DFT results

## TiCoIn (space group No. 189)
r2SCAN results
average Bader volume of Ti: 11.3 Å3
average Bader volume of Co: 16.8 Å3
average Bader volume of In: 19.1 Å3

## CaTeF$_{6}$ (space group No. 225)
r2SCAN + SOC results
valence-band spin-splitting energy: 0.00 meV
VB spin-splitting coefficient α: 0.00 eV Å
spin-orbit-induced spin splitting in the conduction band: 0.00 meV
linear spin-splitting coefficient of the conduction band: 0.00 eV Å

## ZrCu$_{2}$Zn (space group No. 194)
r2SCAN results
B$_{0}$: 135 GPa

## KCd$_{2}$AcF$_{8}$ (space group No. 119)
r2SCAN results
electron effective mass: 0.53 m_e

## Zr$_{2}$Ir$_{2}$Ge (space group No. 15)
r2SCAN results
colour parameter L*: 76
redness (a*): 2
CIELAB b*: 1
CIELAB chroma C*: 2

## La$_{3}$AlSn$_{2}$ (space group No. 62)
r2SCAN results
largest on-site spin moment (sphere-integrated): 0.17 μB
splitting between spin-up and spin-down bands averaged over the top 1 eV of filled states: 0.017 eV
average spin splitting within 1 eV above the conduction band minimum: 0.022 eV
maximal spin polarization P of the charge current: 22 %
total energy of the lowest non-AM ordering minus that of the lowest AM ordering: 1.8 meV per magnetic atom

## Cs2US4 (space group I4/mmm)
r2SCAN+rVV10 shifted to the HSE06 gap results
ordinary-ray index of refraction at a wavelength of 589 nm: 1.51
n$_{c}$(589 nm): 3.02

## Ho$_{2}$PdGe$_{6}$ (space group No. 38)
r2SCAN results
remark: 4f levels left out
theoretical electronic band gap: 0.00 eV

## Y$_{2}$Sc$_{2}$Si$_{2}$N (space group No. 139)
r2SCAN results
theoretical electronic band gap: 0.00 eV

## CsLa(SeO$_{3}$)$_{2}$ (space group No. 15)
r2SCAN results
main component V$_{zz}$ of the EFG tensor at Cs: -8.94 ×10²¹ V/m²
Cs quadrupolar asymmetry parameter η$_{Q}$: 0.25
abs(C$_{Q}$) for Cs: 0.741 MHz
position of the highest-frequency peak in the cesium NQR spectrum: 0.158 MHz
main component V$_{zz}$ of the EFG tensor at La: -8.56 ×10²¹ V/m²
La quadrupolar asymmetry parameter η$_{Q}$: 0.87

## Y10Si3Sb3 (space group P-62m)
r2SCAN results
Re ε$_{r}$ at 633 nm wavelength: 3.9
imaginary permittivity ε″ at 633 nm: 15

## Ac$_{2}$Ni$_{2}$Se (space group No. 166)
r2SCAN+rVV10 results
unscreened free-carrier plasma energy ħω_p: 2.93 eV
smallest eigenvalue of the unscreened plasma frequency tensor: 2.82 eV
lowest plasmon frequency: 11.55 eV
opaque-surface solar absorptance α$_{sol}$: 55 %
daylight transmittance of a 10 nm film: 41 %
spectral width of the hyperbolic regime: 0.00 eV

## Mg$_{14}$CuSb (space group No. 187)
r2SCAN results
average Bader volume of Mg: 12.2 Å3
average Bader volume of Cu: 44.0 Å3
average Bader volume of Sb: 50.2 Å3

## NaSr$_{2}$AlAs$_{3}$ (space group No. 12)
r2SCAN+rVV10 shifted to the HSE06 gap results
refractive index in the long-wavelength limit: 2.83
ε$_{inf}$: 7.98
optical constant n at 589 nm: 3.23
optical anisotropy Δn in the long-wavelength limit: 0.197
refractive-index anisotropy at 589 nm: 0.356
threshold energy for direct absorption of 1 per micrometer: 1.66 eV

## Li2MnF6 (space group P-3m1)
r2SCAN+U results
K/μ: 1.58
longitudinal wave velocity: 5.48 km/s
shear-wave speed c$_{s}$: 3.21 km/s
Debye sound velocity v$_{D}$: 3.56 km/s
Debye characteristic temperature: 491 K
amorphous limit of the lattice thermal conductivity: 1.4 W/m·K

## Y$_{2}$CoCuAl$_{4}$ (space group No. 38)
r2SCAN results
resistivity × MFP, worst axis: 37.6 ×10⁻¹⁶ Ω m²